Computed values

Crystal; Space group; System; Theory; Remark; Result
zinc-blende GaAs; F-43m; Mg on Ga's site next to a vacancy of As, in its lowest form at each charge; HSE06 hybrid DFT; -; "change in defect formation energy at -1.5% volumetric strain under hydrostatic deformation, charge state 0 -67 meV; change in defect formation energy at +1.5% volumetric strain under hydrostatic deformation, charge state 0 42 meV; ΔEf at -2% biaxial strain in the (001) plane, lowest-energy defect orientation, q = 0 -144 meV; ΔEf at +2% biaxial strain in the (001) plane, lowest-energy defect orientation, q = 0 15 meV; strain-induced shift in formation energy for the lowest-energy defect orientation, uniaxial stress along [110], -1% strain, q = 0 -57 meV; strain-induced shift in formation energy for the lowest-energy defect orientation, uniaxial stress along [110], +1% strain, q = 0 -17 meV"
rock salt magnesium oxide; -; titanium atom occupying a magnesium lattice site neighboring the oxygen vacancy (Ti_Mg–V_O), most stable configuration of each charge state; HSE06 hybrid DFT; "the supercell may bias an open shell's anisotropy; not checked against measurements"; "change in defect formation energy at -1.5% volumetric strain under hydrostatic deformation, charge state 0 68 meV; change in defect formation energy at +1.5% volumetric strain under hydrostatic deformation, charge state 0 -70 meV; ΔEf at -2% biaxial strain in the (001) plane, lowest-energy defect orientation, q = 0 103 meV; ΔEf at +2% biaxial strain in the (001) plane, lowest-energy defect orientation, q = 0 -157 meV; strain-induced shift in formation energy for the lowest-energy defect orientation, uniaxial stress along [110], -1% strain, q = 0 25 meV; strain-induced shift in formation energy for the lowest-energy defect orientation, uniaxial stress along [110], +1% strain, q = 0 -38 meV"
HZO (HfZrO₄); Pc; aluminum atom occupying a hafnium lattice site neighboring a lanthanum atom occupying a hafnium lattice site (Al_Hf–La_Hf), atomically ordered alloy, global-minimum geometry for each charge state q; HSE06 hybrid DFT; not checked against measurements; "E_f(strained) − E_f(unstrained) for q = -2 at EF = E_VBM, hydrostatic ΔV/V0 = -1.5% 200 meV; E_f(strained) − E_f(unstrained) for q = -2 at EF = E_VBM, hydrostatic ΔV/V0 = +1.5% -203 meV; ΔE_form (-2% biaxial strain, (001) plane, q = -2, EF at VBM) 236 meV; ΔE_form (+2% biaxial strain, (001) plane, q = -2, EF at VBM) -351 meV; ΔEf (q = -2, EF = E_VBM) at -1% strain under uniaxial stress along [100] -1 meV; ΔEf (q = -2, EF = E_VBM) at +1% strain under uniaxial stress along [100] -12 meV"
Co; Fm-3m; Ag on Co's site; RPBE; this method missed its lab check; "change in defect formation energy at -1.5% volumetric strain under hydrostatic deformation 129 meV; change in defect formation energy at +1.5% volumetric strain under hydrostatic deformation -124 meV; strain-induced change in formation energy, (111) biaxial strain of -2% 259 meV; strain-induced change in formation energy, (111) biaxial strain of +2% -234 meV; formation energy relative to the unstrained crystal at -1% strain under [100] uniaxial stress 23 meV; formation energy relative to the unstrained crystal at +1% strain under [100] uniaxial stress -23 meV"
monoclinic gallium oxide; -; tin atom occupying a gallium lattice site neighboring a zinc atom occupying a gallium lattice site (Sn_Ga–Zn_Ga), most stable configuration of each charge state; HSE06 hybrid DFT; not checked against measurements; "change in defect formation energy at -1.5% volumetric strain under hydrostatic deformation, charge state 0 168 meV; change in defect formation energy at +1.5% volumetric strain under hydrostatic deformation, charge state 0 -165 meV; E_form(ε_biax = -2%) − E_form(ε_biax = 0), (001) plane, q = 0 309 meV; E_form(ε_biax = +2%) − E_form(ε_biax = 0), (001) plane, q = 0 -325 meV; formation energy relative to the unstrained crystal at -1% strain under [100] uniaxial stress, defect charge 0 34 meV; formation energy relative to the unstrained crystal at +1% strain under [100] uniaxial stress, defect charge 0 -34 meV"
alpha-quartz silica; -; boron atom occupying a silicon lattice site neighboring a zirconium atom occupying a silicon lattice site (B_Si–Zr_Si), most stable configuration of each charge state; HSE06 hybrid DFT; not checked against measurements; "E_f(strained) − E_f(unstrained) for q = -1 at EF = E_VBM, hydrostatic ΔV/V0 = -1.5% 29 meV; E_f(strained) − E_f(unstrained) for q = -1 at EF = E_VBM, hydrostatic ΔV/V0 = +1.5% -30 meV; ΔE_form (-2% biaxial strain, (001) plane, q = -1, EF at VBM) 93 meV; ΔE_form (+2% biaxial strain, (001) plane, q = -1, EF at VBM) -103 meV; ΔE_form (-1% strain, uniaxial stress ∥ [100], q = -1, EF at VBM, most stable orientation) -36 meV; ΔE_form (+1% strain, uniaxial stress ∥ [100], q = -1, EF at VBM, most stable orientation) -78 meV"
m-hafnium oxide; -; lanthanum atom occupying a hafnium lattice site neighboring a niobium atom occupying a hafnium lattice site (La_Hf–Nb_Hf), most stable configuration of each charge state; HSE06 hybrid DFT; not checked against measurements; "change in defect formation energy at -1.5% volumetric strain under hydrostatic deformation, charge state 0 190 meV; change in defect formation energy at +1.5% volumetric strain under hydrostatic deformation, charge state 0 -214 meV; E_form(ε_biax = -2%) − E_form(ε_biax = 0), (001) plane, q = 0 297 meV; E_form(ε_biax = +2%) − E_form(ε_biax = 0), (001) plane, q = 0 -358 meV; formation energy relative to the unstrained crystal at -1% strain under [100] uniaxial stress, defect charge 0 55 meV; formation energy relative to the unstrained crystal at +1% strain under [100] uniaxial stress, defect charge 0 -64 meV"
rutile germanium dioxide; -; osmium atom occupying a germanium lattice site (Os_Ge), most stable configuration of each charge state; HSE06 hybrid DFT; "the supercell may bias an open shell's anisotropy; not checked against measurements"; "change in defect formation energy at -1.5% volumetric strain under hydrostatic deformation, charge state 0 119 meV; change in defect formation energy at +1.5% volumetric strain under hydrostatic deformation, charge state 0 -110 meV; E_form(ε_biax = -2%) − E_form(ε_biax = 0), (001) plane, q = 0 104 meV; E_form(ε_biax = +2%) − E_form(ε_biax = 0), (001) plane, q = 0 -29 meV; formation energy relative to the unstrained crystal at -1% strain under [100] uniaxial stress, defect charge 0 9 meV; formation energy relative to the unstrained crystal at +1% strain under [100] uniaxial stress, defect charge 0 -10 meV"
2H-aluminum nitride; -; germanium atom occupying an aluminum lattice site neighboring a hafnium atom occupying an aluminum lattice site (Ge_Al–Hf_Al), most stable configuration of each charge state; HSE06 hybrid DFT; not checked against measurements; "change in defect formation energy at -1.5% volumetric strain under hydrostatic deformation, charge state 0 291 meV; change in defect formation energy at +1.5% volumetric strain under hydrostatic deformation, charge state 0 -284 meV; E_form(ε_biax = -2%) − E_form(ε_biax = 0), (001) plane, q = 0 472 meV; E_form(ε_biax = +2%) − E_form(ε_biax = 0), (001) plane, q = 0 -486 meV; strain-induced shift in formation energy for the lowest-energy defect orientation, uniaxial stress along [100], -1% strain, q = 0 74 meV; strain-induced shift in formation energy for the lowest-energy defect orientation, uniaxial stress along [100], +1% strain, q = 0 -102 meV"
sapphire (alumina); -; chlorine atom occupying an oxygen lattice site neighboring the aluminum vacancy (Cl_O–V_Al), most stable configuration of each charge state; HSE06 hybrid DFT; "the spin is unsure; not checked against measurements"; "change in defect formation energy at -1.5% volumetric strain under hydrostatic deformation, charge state 0 205 meV; change in defect formation energy at +1.5% volumetric strain under hydrostatic deformation, charge state 0 -216 meV; E_form(ε_biax = -2%) − E_form(ε_biax = 0), (001) plane, q = 0 431 meV; E_form(ε_biax = +2%) − E_form(ε_biax = 0), (001) plane, q = 0 -537 meV; strain-induced shift in formation energy for the lowest-energy defect orientation, uniaxial stress along [100], -1% strain, q = 0 -24 meV; strain-induced shift in formation energy for the lowest-energy defect orientation, uniaxial stress along [100], +1% strain, q = 0 -175 meV"
4H-SiC; P63mc; Ge on Si's site next to a vacancy of C, in its lowest form at each charge; HSE06 hybrid DFT; not checked against measurements; "change in defect formation energy at -1.5% volumetric strain under hydrostatic deformation, charge state 0 3 meV; change in defect formation energy at +1.5% volumetric strain under hydrostatic deformation, charge state 0 -12 meV; E_form(ε_biax = -2%) − E_form(ε_biax = 0), (001) plane, q = 0 -106 meV; E_form(ε_biax = +2%) − E_form(ε_biax = 0), (001) plane, q = 0 -63 meV; strain-induced shift in formation energy for the lowest-energy defect orientation, uniaxial stress along [100], -1% strain, q = 0 -127 meV; strain-induced shift in formation energy for the lowest-energy defect orientation, uniaxial stress along [100], +1% strain, q = 0 -61 meV"
rutile tin dioxide; -; gallium atom occupying a tin lattice site neighboring an antimony atom occupying a tin lattice site (Ga_Sn–Sb_Sn), most stable configuration of each charge state; HSE06 hybrid DFT; "the supercell may bias an open shell's anisotropy; not checked against measurements"; "E_f(strained) − E_f(unstrained) for q = +1 at EF = E_VBM, hydrostatic ΔV/V0 = -1.5% -122 meV; E_f(strained) − E_f(unstrained) for q = +1 at EF = E_VBM, hydrostatic ΔV/V0 = +1.5% 112 meV; ΔE_form (-2% biaxial strain, (001) plane, q = +1, EF at VBM) -181 meV; ΔE_form (+2% biaxial strain, (001) plane, q = +1, EF at VBM) 106 meV; ΔEf (q = +1, EF = E_VBM) at -1% strain under uniaxial stress along [100] -18 meV; ΔEf (q = +1, EF = E_VBM) at +1% strain under uniaxial stress along [100] 13 meV"
A-type lanthanum oxide; -; yttrium atom occupying a lanthanum lattice site neighboring an yttrium atom occupying a lanthanum lattice site (Y_La–Y_La), most stable configuration of each charge state; HSE06 hybrid DFT; "the supercell may bias an open shell's anisotropy; not checked against measurements"; "E_f(strained) − E_f(unstrained) for q = +1 at EF = E_VBM, hydrostatic ΔV/V0 = -1.5% -117 meV; E_f(strained) − E_f(unstrained) for q = +1 at EF = E_VBM, hydrostatic ΔV/V0 = +1.5% 98 meV; ΔE_form (-2% biaxial strain, (001) plane, q = +1, EF at VBM) -191 meV; ΔE_form (+2% biaxial strain, (001) plane, q = +1, EF at VBM) 225 meV; ΔE_form (-1% strain, uniaxial stress ∥ [100], q = +1, EF at VBM, most stable orientation) 10 meV; ΔE_form (+1% strain, uniaxial stress ∥ [100], q = +1, EF at VBM, most stable orientation) 20 meV"
rhombohedral LaAlO3; R-3c; F on O's site next to a vacancy of La, in its lowest form at each charge; HSE06 hybrid DFT; "rough, as the host's stress is far from linear; the supercell may bias an open shell's anisotropy; not checked against measurements"; "E_f(strained) − E_f(unstrained) for q = -1 at EF = E_VBM, hydrostatic ΔV/V0 = -1.5% -11 meV; E_f(strained) − E_f(unstrained) for q = -1 at EF = E_VBM, hydrostatic ΔV/V0 = +1.5% 3 meV; ΔE_form (+2% biaxial strain, (001) plane, q = -1, EF at VBM) -73 meV; ΔE_form (-1% strain, uniaxial stress ∥ [100], q = -1, EF at VBM, most stable orientation) -95 meV"